First-principles data

formula, space group, system, functional, mean atomic volume [Å³/atom]
TiF (titanium monofluoride), "R-3m, No. 166", at 6 GPa, r²SCAN+D3(BJ), 12.0
BiN2F5, "Immm, No. 71", -, rVV10, 17.7